{"formula": "5-atom Ni cluster on CH3-terminated Si(111), with one CH3 per top-layer Si atom", "case": "most stable structure located, not reacted with the substrate", "xc": "PBEsol", "remark": "the same calculation in r2SCAN+rVV10 missed its lab check; may include a change of the surface itself; an atom lies within the surface; a larger cell may hold a lower, longer shape; the flat form isn't level", "energy per atom above the bulk-metal reference [eV]": 0.47, "E_b = (E_slab + n E_atom − E_cluster/slab)/n [eV]": 4.99, "fragmentation energy, N → 3 + 2 atoms, both fragments adsorbed [eV]": 1.03}